First-principles data

Compound & Symmetry & Theory & Mean atomic volume [Å^3/atom] \\
\hline
Li6RuN4 & P42/nmc & r2SCAN meta-GGA & 10 \\